Ca-Cd compound CaCd2 in Imma, r2SCAN structure, axes a < b < c
functional: HSE06 + Boltzmann transport with a constant mean free path
remark: the same calculation in r2SCAN missed its lab check; a component's sign depends on the scattering that is assumed
weak-field ordinary Hall coefficient at 295 K with the magnetic field along the a axis: 0.694 ×10⁻¹⁰ m³/C
initial slope dρ_H/dB of the ordinary Hall resistivity for B ∥ b at 295 K (negative if electron-like): 0.268 ×10⁻¹⁰ m³/C
295 K low-field ordinary Hall coefficient (B along c, electrons negative, holes positive): -0.406 ×10⁻¹⁰ m³/C
ordinary ⟨R_H⟩ (295 K, B → 0, orientation average): 0.185 ×10⁻¹⁰ m³/C

lutetium tin carbide (Lu3SnC) in Pm-3m, r2SCAN structure
functional: LAK + Boltzmann transport with a constant relaxation time
remark: the same calculation in r2SCAN missed its lab check on Hall coefficients for a constant mean free path
ordinary Hall coefficient R_0 in the weak-field limit at 295 K (negative for electron-like carriers): -6.63 ×10⁻¹⁰ m³/C

yttrium boride (YB4) in P4/mbm, r2SCAN structure
functional: r²SCAN + Boltzmann transport with a constant mean free path
remark: this method missed its lab check; the bands' parts of the mean Hall coefficient nearly cancel, so unequal scattering could change even its sign; so anisotropic that a polycrystal's value can lie far from the mean
weak-field ordinary Hall coefficient at 295 K with the magnetic field along the a axis: -1.05 ×10⁻¹⁰ m³/C
295 K low-field ordinary Hall coefficient (B along c, electrons negative, holes positive): -16.5 ×10⁻¹⁰ m³/C
ordinary ⟨R_H⟩ (295 K, B → 0, orientation average): -6.19 ×10⁻¹⁰ m³/C

Ca-Ni-In compound CaNiIn4 in Cmcm, r2SCAN structure, axes a < c < b
functional: LAK + Boltzmann transport with a constant relaxation time
remark: the same calculation in r2SCAN missed its lab check on Hall coefficients for a constant mean free path
weak-field ordinary Hall coefficient at 295 K with the magnetic field along the a axis: -0.125 ×10⁻¹⁰ m³/C
initial slope dρ_H/dB of the ordinary Hall resistivity for B ∥ b at 295 K (negative if electron-like): 0.684 ×10⁻¹⁰ m³/C
295 K low-field ordinary Hall coefficient (B along c, electrons negative, holes positive): 2.42 ×10⁻¹⁰ m³/C
ordinary ⟨R_H⟩ (295 K, B → 0, orientation average): 0.992 ×10⁻¹⁰ m³/C